First-principles data

DFT (r2SCAN) run on tetragonal La₅Ga₂Sn (space group I4/mcm) finished: E_form = -0.66 eV/atom
DFT (r2SCAN) run on orthorhombic Ba₃Au₂In₉ (space group Immm) finished: minimum gold–indium bond distance d_min = 2.84 Å, shortest In–In distance = 2.99 Å, minimum barium–indium bond distance d_min = 3.57 Å
hybrid DFT (HSE06) run on tetragonal NaLuZn₂F₈ (space group I422) finished: calculated minimum direct band gap = 7.30 eV, calculated band-gap energy (incl. SOC) = 6.95 eV, calculated Eg^dir (with SOC) = 7.28 eV
r²SCAN+rVV10 shifted to the HSE06 gap run on orthorhombic C₄H₁₀AuO₂PSe₂ (space group Iba2) finished: index of refraction along a at a wavelength of 589 nm = 2.01, refractive index n along [010] at λ = 589 nm = 1.97, refractive index for 589 nm light polarised parallel to the c-axis = 2.44